Computed values

Crystal, Space group, Method, DOS at E_F [per eV per atom]
Mg4Ni2Sn5, P2/m, DFT-r2SCAN, 0.34
La3SbSe2, "Immm, #71", r2SCAN+rVV10, 0.49
SnIn, "P2_1/m, #11", DFT-r2SCAN, 0.48
CaMg8Zn4, I4/mmm, DFT-r2SCAN, 0.30